DFT results

DD-r²SCAN gives a pair made of Si-site Ti and C-site O in 4H-silicon carbide (in its lowest form at each charge) (remark: not checked against measurements) a relaxation volume of the defect with charge +2, electron chemical potential at the VBM of 2.5 Å3, a relaxation volume ΔV$_{rel}$ of the +2 charge state, Fermi energy at the conduction band edge of 3.5 Å3, a slope of defect formation energy vs. (001) biaxial tensile strain, charge state +2, Fermi level at VBM of -196 meV/%, a rate of change of the formation energy with uniaxial-stress tensile strain along [100], q = +2, Fermi energy at the valence band edge, lowest value over orientations of -100 meV/% and a max. dE_f/dε over orientations (uniaxial stress ∥ [100], tensile ε > 0, q = +2, E$_F$ = E$_{VBM}$) of -34 meV/%.
r²SCAN gives S on O's site next to Sr on Hf's site in monoclinic HfO2 (space group P21/c) (in its lowest form at each charge) (remark: not checked against measurements) a relaxation volume in charge state 0 of 15.0 Å3, a rate of change of formation energy with (001) in-plane biaxial tensile strain at charge 0 of -394 meV/% and a dE_f/dε (uniaxial stress ∥ [100], tensile ε > 0, q = 0) of -127 meV/%.
HSE gives a pair made of Al-site Si and Al-site Mg in theta-aluminum oxide (in its lowest form at each charge) (remark: the pair may not be bound; not checked against measurements) a relaxation volume of the defect with charge -2, electron chemical potential at the VBM of 10.1 Å3, a relaxation volume ΔV$_{rel}$ of the -2 charge state, Fermi energy at the conduction band edge of -4.5 Å3, a slope of defect formation energy vs. (001) biaxial tensile strain, charge state -2, Fermi level at VBM of -101 meV/% and a strain derivative of the defect formation energy under uniaxial tension along [100], charge state -2, Fermi level at the VBM of -79 meV/%.